Calculated properties

Er3Pd8Sb4 (Fm-3m) by DFT-r2SCAN => ε″ (interband, 0.5 eV) 66, ε″ (interband, 0.75 eV) 41, ε″ (interband, 1 eV) 40, ε″ (interband, 1.25 eV) 29, ε″ (interband, 1.5 eV) 17, ε″ (interband, 2 eV) 13
La2FeCuC (P4/mmm) by DFT-r2SCAN => ε″ (interband, 0.5 eV) 55, ε″ (interband, 0.75 eV) 38, ε″ (interband, 1 eV) 26, ε″ (interband, 1.25 eV) 19, ε″ (interband, 1.5 eV) 18, ε″ (interband, 2 eV) 16
Y2PtAuIn4 (Amm2) by DFT-r2SCAN => ε″ (interband, 3 eV) 14, ε″ (interband, 5 eV) 6.6
CoGa3 (Cmcm) by DFT-r2SCAN => ε″ (interband, 3 eV) 34, ε″ (interband, 5 eV) 10
Cu7Ag (C2/m) by DFT-r2SCAN => ε″ (interband, 3 eV) 6.6, ε″ (interband, 5 eV) 6.4
YZn4 (I4/mmm) by DFT-r2SCAN => ε″ (interband, 3 eV) 15, ε″ (interband, 5 eV) 6.8
MgAu4Zn2In (R-3m) by DFT-r2SCAN => ε″ (interband, 3 eV) 5.2, ε″ (interband, 5 eV) 2.8
Pt7InGe2Bi2 (I4/mmm) by DFT-r2SCAN => ε″ (interband, 3 eV) 12, ε″ (interband, 5 eV) 5.9
ordered Ba0.5Ca0.5MgSn (P-3m1) by DFT-r2SCAN => ε″ (interband, 0.5 eV) 1.6, ε″ (interband, 0.75 eV) 3.7, ε″ (interband, 1 eV) 5.3, ε″ (interband, 1.25 eV) 10, ε″ (interband, 1.5 eV) 16, ε″ (interband, 2 eV) 21
LaSnOS2 (P4/nmm) by DFT-r2SCAN => ε″ (interband, 3 eV) 4.4, ε″ (interband, 5 eV) 6.1
K5Pb2S5 (C2/m) by r2SCAN+rVV10 => ε″ (interband, 0.5 eV) 0.00, ε″ (interband, 0.75 eV) 0.02, ε″ (interband, 1 eV) 4.3, ε″ (interband, 1.25 eV) 8.8, ε″ (interband, 1.5 eV) 0.68, ε″ (interband, 2 eV) 2.2
Ca8ZnGa2 (C2/m) by DFT-r2SCAN => ε″ (interband, 0.5 eV) 50, ε″ (interband, 0.75 eV) 49, ε″ (interband, 1 eV) 31, ε″ (interband, 1.25 eV) 25, ε″ (interband, 1.5 eV) 22, ε″ (interband, 2 eV) 12
Ca2Pd3Ga4 (Cmce) by DFT-r2SCAN => ε″ (interband, 3 eV) 7.5, ε″ (interband, 5 eV) 5.5
LaYPt2Ga2 (P-3m1) by DFT-r2SCAN => ε″ (interband, 0.5 eV) 80, ε″ (interband, 0.75 eV) 44, ε″ (interband, 1 eV) 27, ε″ (interband, 1.25 eV) 22, ε″ (interband, 1.5 eV) 18, ε″ (interband, 2 eV) 9.6
CuSn2 (I4/mcm) by DFT-r2SCAN => ε″ (interband, 3 eV) 11, ε″ (interband, 5 eV) 3.8
HfTiMoRh (P4mm) by DFT-r2SCAN => ε″ (interband, 3 eV) 17, ε″ (interband, 5 eV) 13
Sc4SiAsSe2 (P2/m) by DFT-r2SCAN => ε″ (interband, 3 eV) 9.3, ε″ (interband, 5 eV) 8.3
AuSi (C2/m) by DFT-r2SCAN => ε″ (interband, 3 eV) 22, ε″ (interband, 5 eV) 7.5
La2AuGa (P4/mmm) by DFT-r2SCAN => ε″ (interband, 3 eV) 8.0, ε″ (interband, 5 eV) 8.2
In2GaF6 (C2/m) by DFT-r2SCAN => ε″ (interband, 0.5 eV) 0.00, ε″ (interband, 0.75 eV) 0.00, ε″ (interband, 1 eV) 0.00, ε″ (interband, 1.25 eV) 0.00, ε″ (interband, 1.5 eV) 0.00, ε″ (interband, 2 eV) 0.00
InGa5 (P4/mmm) by DFT-r2SCAN => ε″ (interband, 3 eV) 4.4, ε″ (interband, 5 eV) 0.88
ScNiRhAl (F-43m) by DFT-r2SCAN => ε″ (interband, 0.5 eV) 30, ε″ (interband, 0.75 eV) 13, ε″ (interband, 1 eV) 23, ε″ (interband, 1.25 eV) 17, ε″ (interband, 1.5 eV) 18, ε″ (interband, 2 eV) 8.0
LaScW2C3 (Cm) by DFT-r2SCAN => ε″ (interband, 3 eV) 12, ε″ (interband, 5 eV) 7.6
Ba4SrB3N6 (Im-3m) by DFT-r2SCAN => ε″ (interband, 0.5 eV) 13, ε″ (interband, 0.75 eV) 9.2, ε″ (interband, 1 eV) 1.3, ε″ (interband, 1.25 eV) 0.41, ε″ (interband, 1.5 eV) 0.29, ε″ (interband, 2 eV) 1.3